Calculated properties

Task: estimate the r2SCAN ΔSCF on r2SCAN+rVV10 geometries result for a Ru atom (bonded to 4 O, and to 2 Al and 2 Ru of the surface) of intact adsorbed RuO4 on bare RuAl(110) surface (surface coverage 1.00 nm⁻²) (remark: its lab check passed, but had no case like this; partly dissociated, with a bond stretched by over 18%; at best metastable, as a reacted form is lower; less sure for a transition metal in a compound).
Answer: Ru 3d5/2 relative binding energy (substrate line set to zero) 0.92 eV, initial-state component of the Ru 3d5/2 binding energy shift with respect to the substrate line 1.11 eV and final-state contribution to the Ru 3d5/2 core-level shift relative to the substrate peak -0.19 eV